Simulation summary

sulvanite-type copper tantalum selenide, +2.4% axial strain along [111] at fixed cross-section by PBEsol (remark: without LO-TO splitting) -> highest-frequency Γ mode without LO–TO splitting 278 cm^-1
AlInP2 (space group R3m), uniaxial strain ε = -2.4% along [11-20] by r2SCAN+rVV10 -> electron band mass 0.36 m_e
Al2Ni7Si2 (space group P-6m2) by PBE -> ΔEf -0.48 eV atom⁻¹
PZT 50/50 (space group P4mm), -3.6% biaxial strain parallel to (110) by PET-MAD-S 1.6+D3(BJ) (machine-learned potential) -> energy relative to the unstrained structure 26.60 meV atom⁻¹, average in-plane normal stress (+ tensile, − compressive) -9.824 GPa
cadmium telluride, uniaxial strain ε = -1% along [111] by PBEsol -> energy relative to the unstrained structure 0.640 meV atom⁻¹, longitudinal stress in uniaxial tension (+) or compression (−) -0.502 GPa
Ga6Te2Se3S (space group Cm) by r2SCAN+D3(BJ) -> computed minimum direct energy gap 1.208 eV
FeSi-type manganese monosilicide, -0.5% biaxial strain parallel to (001) by PBEsol -> near-Fermi-level density of states (DOS, window half-width ≈ 0.2 eV) 0.660 states/eV per atom, spin polarisation near the Fermi level -44.30 %, largest on-site spin moment 0.963 μB; vs experimental value: unstrained MnSi (cubic B20, P213): ordered moment 0.4 μB (for Mn, helimagnetic ordered state)
RuFe (space group P4/nmm) by MACE-MPA-0 (machine-learned potential) (remark: without LO-TO splitting) -> highest-frequency Γ mode without LO–TO splitting 246 cm^-1
Ga4SeS5, free-standing 2D crystal by PBEsol0 -> computed minimum direct energy gap 3.728 eV
WNbSi4 (space group C2/m) by PET-OMat-S (machine-learned potential) -> wavenumber of the lowest-lying optical phonon at the Brillouin zone centre (negative if imaginary) 167.3 cm^-1
Zn4Co3FeO8 (space group Cm) by PBE+U -> magnetic moment 0.44 μB/atom
BAl2P2As (space group Imm2) by PBEsol (remark: without LO-TO splitting) -> highest-frequency Γ mode without LO–TO splitting 687 cm^-1